First-principles data

an optimally tuned hybrid (PBE-based) gives GaGeH3CO3 (space group R-3) a tuned amount of Fock exchange in the short range of 27.9 % and a position variance ⟨r²⟩ − ⟨r⟩² of the tuning Wannier function of 0.93 Å².

an optimally tuned hybrid (PBE-based) predicts that K1 P1 Sn1 (space group R3m) has a tuned amount of Fock exchange in the short range of 19.3 % and a position variance ⟨r²⟩ − ⟨r⟩² of the tuning Wannier function of 5.68 Å².